We ran r²SCAN+rVV10 on the (001) HgNa2F4 surface [I4_1/amd, tetragonal] and found that its electron affinity E_ea calculated with a semilocal XC functional is 3.98 eV and its IE (semilocal DFT) is 6.73 eV.
We ran r²SCAN+rVV10 on the (11-20) ZnSbO3 surface [R3, rhombohedral] (remark: from the mean of two faces 0.6 eV apart) and found that its electron affinity E_ea calculated with a semilocal XC functional is 4.26 eV and its IE (semilocal DFT) is 5.79 eV.
When the (310) surface of Ag2HgSI2 [Cmc21] is calculated with r²SCAN+rVV10 (remark: about 0.6 eV less on a face of like energy), the electron affinity E_ea calculated with a semilocal XC functional is 4.40 eV and the IE (semilocal DFT) is 6.09 eV.
We ran r²SCAN+rVV10 on the (001) Al2Ag2TeSe3 surface [C2, monoclinic] and found that its electron affinity E_ea calculated with a semilocal XC functional is 4.08 eV and its IE (semilocal DFT) is 5.76 eV.
We ran r²SCAN+rVV10 on the (221) ZnCu2SiTeSe3 surface [Cm, monoclinic] (remark: a learned potential puts a cut that couldn't be used 0.08 J/m² lower) and found that its electron affinity E_ea calculated with a semilocal XC functional is 4.34 eV and its IE (semilocal DFT) is 5.03 eV.
When the (001) PbBe2SiP4 surface [I-4, tetragonal] is calculated with r²SCAN+rVV10 (remark: about 0.4 eV more on a face of like energy), the electron affinity E_ea calculated with a semilocal XC functional is 4.04 eV and the IE (semilocal DFT) is 4.22 eV.
We ran r²SCAN+rVV10 on the (110) SnMg2GeP4 surface [I-4, tetragonal] and found that its electron affinity E_ea calculated with a semilocal XC functional is 3.78 eV and its IE (semilocal DFT) is 5.61 eV.
When the (210) MnCd4Te5 surface [I-4, tetragonal] is calculated with r²SCAN+rVV10, the electron affinity E_ea calculated with a semilocal XC functional is 4.07 eV and the IE (semilocal DFT) is 5.57 eV.
In the lab, SiO2 (amorphous) shows an electron affinity of 0.9 eV (298 K) and an ionisation energy of 9.4 eV. When the (001) surface of SiO2 [C2/m] is calculated with r²SCAN+rVV10, the electron affinity E_ea calculated with a semilocal XC functional is 2.15 eV and the IE (semilocal DFT) is 8.69 eV.
We ran r²SCAN+rVV10 on the (110) surface of zinc-blende GeSi [F-43m] and found that its electron affinity E_ea calculated with a semilocal XC functional is 4.30 eV and its IE (semilocal DFT) is 5.02 eV.
We ran r2SCAN on the (0001) ilmenite-type SnMgO3 surface and found that its electron affinity E_ea calculated with a semilocal XC functional is 2.69 eV and its IE (semilocal DFT) is 6.22 eV.
When the (11-20) MoSr4O6 surface [R-3c, rhombohedral] is calculated with r²SCAN+rVV10, the electron affinity E_ea calculated with a semilocal XC functional is 1.12 eV and the IE (semilocal DFT) is 1.58 eV.
We ran r²SCAN+rVV10 on the (010) NbMgO4 surface [P-1, triclinic] and found that its electron affinity E_ea calculated with a semilocal XC functional is 2.28 eV and its IE (semilocal DFT) is 5.77 eV.
We ran r²SCAN+rVV10 on the (010) BaNa2Si4 surface [Ima2, orthorhombic] and found that its electron affinity E_ea calculated with a semilocal XC functional is 1.66 eV and its IE (semilocal DFT) is 2.89 eV.
When the (0001) OsBa3N3 surface [P6_3/m, hexagonal] is calculated with r²SCAN+rVV10, the electron affinity E_ea calculated with a semilocal XC functional is 2.32 eV and the IE (semilocal DFT) is 2.71 eV.
When the (01-15) surface of Ba2MgB6O12 [R-3] is calculated with r²SCAN+rVV10, the electron affinity E_ea calculated with a semilocal XC functional is 0.70 eV and the IE (semilocal DFT) is 6.85 eV.
We ran r²SCAN+rVV10 on the (0001) surface of PbEr2I2 [R-3m] (remark: 4f levels left out) and found that its electron affinity E_ea calculated with a semilocal XC functional is 3.85 eV and its IE (semilocal DFT) is 3.96 eV.
When the (110) Zn4TeS3 surface [P-43m, cubic] is calculated with r²SCAN+rVV10, the electron affinity E_ea calculated with a semilocal XC functional is 4.19 eV and the IE (semilocal DFT) is 5.89 eV.
When the (110) LiSi2N3 surface [Cmc2_1, orthorhombic] is calculated with r²SCAN+rVV10, the electron affinity E_ea calculated with a semilocal XC functional is 0.05 eV and the IE (semilocal DFT) is 5.76 eV.
We ran r²SCAN+rVV10 on the (100) Ti8SrBa7O24 surface [I4mm, tetragonal] (remark: about 1.1 eV more on a face of like energy) and found that its electron affinity E_ea calculated with a semilocal XC functional is 3.37 eV and its IE (semilocal DFT) is 5.61 eV.
In the lab, TiBaO3 (P4mm) shows an electron affinity of 3.82 eV. When the (211) cubic perovskite TiBaO3 surface is calculated with r²SCAN+rVV10 (remark: the crystal distorts in a learned potential), the electron affinity E_ea calculated with a semilocal XC functional is 3.94 eV and the IE (semilocal DFT) is 6.13 eV.
We ran r2SCAN on the (010) surface of BaPbGeO4 [P212121] (remark: about 0.8 eV less on a face of like energy) and found that its electron affinity E_ea calculated with a semilocal XC functional is 2.50 eV and its IE (semilocal DFT) is 6.50 eV.
When the (001) W4Sm2RaO16 surface [C2/c, monoclinic] is calculated with r2SCAN (remark: 4f levels left out), the electron affinity E_ea calculated with a semilocal XC functional is 1.76 eV and the IE (semilocal DFT) is 6.18 eV.
When the (210) GaS2H surface [Pna2_1, orthorhombic] is calculated with r²SCAN+rVV10, the electron affinity E_ea calculated with a semilocal XC functional is 3.67 eV and the IE (semilocal DFT) is 6.63 eV.
When the (010) NbTmSr2O6 surface [Imm2, orthorhombic] is calculated with r²SCAN+rVV10 (remark: from the mean of two faces 0.7 eV apart; about 1.1 eV more on a face of like energy; the crystal distorts in a learned potential; 4f levels left out), the electron affinity E_ea calculated with a semilocal XC functional is 1.64 eV and the IE (semilocal DFT) is 5.20 eV.
When the (001) surface of LiTa3O8 [P21/c] is calculated with r²SCAN+rVV10, the electron affinity E_ea calculated with a semilocal XC functional is 5.24 eV and the IE (semilocal DFT) is 9.42 eV.
When the (001) SnSrO2 surface [Pmmn, orthorhombic] is calculated with r²SCAN+rVV10, the electron affinity E_ea calculated with a semilocal XC functional is 4.17 eV and the IE (semilocal DFT) is 5.50 eV.
We ran r2SCAN on the (100) double perovskite TaInBa2O6 surface (remark: from the mean of two faces 2.0 eV apart) and found that its electron affinity E_ea calculated with a semilocal XC functional is 0.39 eV and its IE (semilocal DFT) is 5.22 eV.
We ran r²SCAN+rVV10 on the (010) Be2HgS3 surface [Fdd2, orthorhombic] and found that its electron affinity E_ea calculated with a semilocal XC functional is 3.67 eV and its IE (semilocal DFT) is 6.28 eV.
When the (310) Bi2SiO5 surface [Cmc2_1, orthorhombic] is calculated with r²SCAN+rVV10, the electron affinity E_ea calculated with a semilocal XC functional is 3.54 eV and the IE (semilocal DFT) is 6.82 eV.
We ran r²SCAN+rVV10 on the (100) PdCaF4 surface [I4/mcm, tetragonal] and found that its electron affinity E_ea calculated with a semilocal XC functional is 5.44 eV and its IE (semilocal DFT) is 6.92 eV.
When the (11-1) surface of CaMn2Bi2 [P21/m] is calculated with r²SCAN+rVV10 (remark: about 0.4 eV less on a face of like energy), the electron affinity E_ea calculated with a semilocal XC functional is 3.76 eV and the IE (semilocal DFT) is 3.91 eV.